We ran DFT (r2SCAN) on trigonal Cu2GeLaSiY [P3m1, no. 156] and found that its ρλ product along the least favorable axis is 60.4 ×10⁻¹⁶ Ω m². We ran DFT (r2SCAN) on Ti6FeZn [I4/mmm] and found that its ρλ product along the least favorable axis is 21.6 ×10⁻¹⁶ Ω m² and its current spin polarization is 8 %. We ran DFT (r2SCAN) on LaCo2SiC [Cmcm] and found that its ρλ product along the least favorable axis is 53.3 ×10⁻¹⁶ Ω m². When tetragonal Be2CaGe2 [P4/nmm, no. 129] is calculated with DFT (r2SCAN), the ρλ product along the least favorable axis is 127 ×10⁻¹⁶ Ω m².